First-principles data

Formula & System & Theory & Remark & Result \\
\hline
amorphous InGaZnO4 of low density (5.53 g/cm³) & Zn atom (bonded to 4 O; 3.76 Å from the defect) at interstitial H (charge +1; as a hydroxyl; nearest metals Ga at 2.4 Å, In at 2.7 Å, Ga at 2.8 Å, Zn at 2.9 Å and In at 3.5 Å) & HSE06 on r2SCAN geometries & such values missed their lab check; a learned potential made the glass & quadrupole coupling C_Q of ⁶⁷Zn -25.6 MHz \\
amorphous 4:2:3 indium-gallium-zinc oxide & Zn atom (bonded to 4 O; 3.85 Å from the defect) at interstitial H (charge +1; as a hydroxyl; nearest metals In at 2.6 Å, In at 2.7 Å, Zn at 2.9 Å, In at 3.2 Å and In at 3.3 Å) & HSE06 on r2SCAN geometries & such values missed their lab check; a learned potential made the glass & quadrupole coupling C_Q of ⁶⁷Zn -14.9 MHz \\
gallium zinc oxide (amorphous, 1 Ga per 5 Zn) & Zn atom (bonded to 3 O; to 4 O without the defect; 3.64 Å from the defect) at interstitial H (charge -1; as a hydroxyl; nearest metals Zn at 2.4 Å, Zn at 2.4 Å, Zn at 2.6 Å, Zn at 2.6 Å and Zn at 3.3 Å) & r²SCAN & such values missed their lab check; a learned potential made the glass; it may ionize in a larger cell; metals trap two of the electrons, and in HSE06 such forms are almost never as stable as charge +1; includes a lasting rearrangement of the glass & quadrupole coupling C_Q of ⁶⁷Zn 20.1 MHz; field-gradient asymmetry η 0.48 \\
amorphous 2:2:1 indium-gallium-zinc oxide & Zn atom (bonded to 4 O at 1.92 to 1.99 Å), pristine, quenched model 4 & HSE06 on r2SCAN geometries & such values missed their lab check; a learned potential made the glass & quadrupole coupling C_Q of ⁶⁷Zn 18.5 MHz \\
indium zinc oxide (amorphous, 2 In per 1 Zn) & Zn atom (bonded to 4 O; 3.66 Å from the defect) at an O vacancy (charge +2; the missing O was bonded to 3 In; nearest metals In at 2.1 Å, In at 2.6 Å, In at 3.4 Å, In at 3.5 Å and In at 3.5 Å) & LAK on r2SCAN geometries & such values missed their lab check; a learned potential made the glass & quadrupole coupling C_Q of ⁶⁷Zn -20.8 MHz \\
amorphous 2:1:3 indium-gallium-zinc oxide & Zn atom (bonded to 4 O at 1.84 to 2.08 Å), pristine, quenched model 2 & LAK on r2SCAN geometries & such values missed their lab check; a learned potential made the glass & quadrupole coupling C_Q of ⁶⁷Zn -26.1 MHz \\
amorphous In-Ga-Zn oxide (In:Ga:Zn = 3:1:2) & Zn atom (bonded to 4 O; 3.19 Å from the defect) at interstitial H (charge -1; as a hydroxyl; nearest metals Zn at 2.3 Å, Ga at 2.4 Å, Zn at 2.7 Å, In at 2.8 Å and Ga at 2.8 Å) & r²SCAN & such values missed their lab check; a learned potential made the glass; it may ionize in a larger cell; metals trap two of the electrons, and in HSE06 such forms are almost never as stable as charge +1; includes a lasting rearrangement of the glass; the sign means little, as η is near 1 & quadrupole coupling C_Q of ⁶⁷Zn 20.6 MHz; field-gradient asymmetry η 0.98 \\
indium zinc oxide (amorphous, 1 In per 1 Zn) & Zn atom (bonded to 4 O at 1.92 to 2.14 Å), pristine, quenched model 1 & HSE06 on r2SCAN geometries & such values missed their lab check; a learned potential made the glass & quadrupole coupling C_Q of ⁶⁷Zn 33.2 MHz \\
indium zinc oxide (amorphous, 5 In per 1 Zn) & Zn atom (neighbours O at 2.01, 2.09 and 2.13 Å; H at 1.76 and 1.85 Å; nearest metal Zn at 2.88 Å; 1.74 Å from the defect) at an O vacancy holding two H (charge 0; as two H on metals; the missing O was bonded to 4 In and 1 Zn; nearest metals Zn at 1.7 Å, In at 2.4 Å, In at 2.6 Å, In at 2.7 Å and In at 2.7 Å) & HSE06 on r2SCAN geometries & such values missed their lab check; a learned potential made the glass & quadrupole coupling C_Q of ⁶⁷Zn -15.3 MHz; field-gradient asymmetry η 0.69 \\
amorphous In-Zn oxide (In:Zn = 1:3) & Zn atom (bonded to 4 O at 1.98 to 2.13 Å), defect-free, quenched sample 4 & HSE06 on r2SCAN geometries & such values missed their lab check; a learned potential made the glass & quadrupole coupling C_Q of ⁶⁷Zn -18.9 MHz \\
amorphous 2:1:1 indium-gallium-zinc oxide & Zn atom (bonded to 3 O at 1.87 to 2.03 Å), pristine, quenched model 2 & HSE06 on r2SCAN geometries & such values missed their lab check; a learned potential made the glass & quadrupole coupling C_Q of ⁶⁷Zn 47.9 MHz \\
amorphous 5:1:6 indium-gallium-zinc oxide & Zn atom (bonded to 3 O and 2 H; to 4 O without the defect; 1.83 Å from the defect) at an O vacancy holding two H (charge 0; as two H on metals; the missing O was bonded to 1 In and 3 Zn; nearest metals Zn at 1.9 Å, Zn at 1.9 Å, In at 2.1 Å, Zn at 2.2 Å and In at 3.6 Å) & HSE06 on r2SCAN geometries & such values missed their lab check; a learned potential made the glass & quadrupole coupling C_Q of ⁶⁷Zn 25.5 MHz \\
amorphous 1:1:2 indium-gallium-zinc oxide & Zn atom (bonded to 4 O; to 5 O without the defect; 2.27 Å from the defect) at an O vacancy holding one H (charge +1; as H on metal; the missing O was bonded to 1 In and 3 Zn; nearest metals Zn at 1.8 Å, In at 2.1 Å, Zn at 2.3 Å, Zn at 2.5 Å and Zn at 3.6 Å) & r²SCAN & such values missed their lab check; a learned potential made the glass & quadrupole coupling C_Q of ⁶⁷Zn 23.1 MHz; field-gradient asymmetry η 0.17 \\
amorphous 2:1:2 indium-gallium-zinc oxide & Zn atom (bonded to 5 O; 3.77 Å from the defect) at interstitial H (charge +1; as a hydroxyl; nearest metals In at 2.5 Å, Ga at 2.7 Å, In at 2.7 Å, In at 2.9 Å and Ga at 2.9 Å) & LAK on r2SCAN geometries & such values missed their lab check; a learned potential made the glass & quadrupole coupling C_Q of ⁶⁷Zn 27.0 MHz \\
indium zinc oxide (amorphous, 1 In per 5 Zn) & Zn atom (bonded to 4 O; 3.65 Å from the defect) at an O vacancy (charge 0; the missing O was bonded to 1 In and 4 Zn; nearest metals Zn at 1.7 Å, Zn at 1.7 Å, In at 2.3 Å, Zn at 2.3 Å and Zn at 2.4 Å) & HSE06 on r2SCAN geometries & such values missed their lab check; a learned potential made the glass; it may ionize in a larger cell & quadrupole coupling C_Q of ⁶⁷Zn -20.9 MHz \\
amorphous 5:1:3 indium-gallium-zinc oxide & Zn atom (bonded to 5 O at 2.04 to 2.23 Å), pristine, quenched model 2 & r²SCAN & such values missed their lab check; a learned potential made the glass; the sign means little, as η is near 1 & quadrupole coupling C_Q of ⁶⁷Zn -12.5 MHz; field-gradient asymmetry η 0.94 \\
amorphous In-Ga-Zn oxide (In:Ga:Zn = 1:3:6) & Zn atom (bonded to 5 O; 3.65 Å from the defect) at interstitial H (charge +1; as a hydroxyl; nearest metals Zn at 2.4 Å, Zn at 2.5 Å, Zn at 2.5 Å, Zn at 2.6 Å and Ga at 2.8 Å) & HSE06 on r2SCAN geometries & such values missed their lab check; a learned potential made the glass & quadrupole coupling C_Q of ⁶⁷Zn -14.6 MHz \\
amorphous 1:1:4 indium-gallium-zinc oxide & Zn atom (bonded to 4 O; 2.65 Å from the defect) at interstitial H (charge -1; as H on metal; nearest metals Zn at 1.6 Å, Zn at 2.0 Å, Zn at 2.5 Å, Zn at 2.7 Å and Zn at 3.1 Å) & HSE06 on r2SCAN geometries & such values missed their lab check; a learned potential made the glass; usually not the lowest form at this charge & quadrupole coupling C_Q of ⁶⁷Zn 19.8 MHz \\
amorphous 2:3:1 indium-gallium-zinc oxide & Zn atom (bonded to 5 O; to 4 O without the defect; 2.44 Å from the defect) at interstitial H (charge -1; as a hydroxyl; nearest metals Zn at 2.4 Å, In at 2.5 Å, In at 2.5 Å, In at 2.6 Å and In at 2.9 Å) & HSE06 on r2SCAN geometries & such values missed their lab check; a learned potential made the glass; metals trap two of the electrons, and in HSE06 such forms are almost never as stable as charge +1; includes a lasting rearrangement of the glass; the sign means little, as η is near 1 & quadrupole coupling C_Q of ⁶⁷Zn -18.2 MHz \\
gallium zinc oxide (amorphous, 1 Ga per 1 Zn) & Zn atom (bonded to 5 O at 1.99 to 2.27 Å), pristine, quenched model 1 & LAK on r2SCAN geometries & such values missed their lab check; a learned potential made the glass & quadrupole coupling C_Q of ⁶⁷Zn 19.1 MHz \\
amorphous 1:3:2 indium-gallium-zinc oxide & Zn atom (bonded to 6 O; to 4 O without the defect; 3.93 Å from the defect) at an O vacancy holding one H (charge -1; as H on metal; the missing O was bonded to 1 In and 2 Ga; nearest metals Ga at 1.5 Å, Ga at 1.7 Å, In at 2.7 Å, Zn at 3.1 Å and In at 3.5 Å) & LAK on r2SCAN geometries & such values missed their lab check; a learned potential made the glass; metals trap two of the electrons, and in HSE06 such forms are almost never as stable as charge +1 & quadrupole coupling C_Q of ⁶⁷Zn -20.6 MHz \\